Calculated properties

Within r2SCAN+rVV10, InVO4 in Pnma is found to have a magnetization M of 0.00 μ_B/atom. Within r2SCAN+rVV10, BaBe2Sb2 in P-3m1 is found to have a D_calc of 5.26 g cm⁻³ and an energy of cohesion of 3.52 eV atom⁻¹.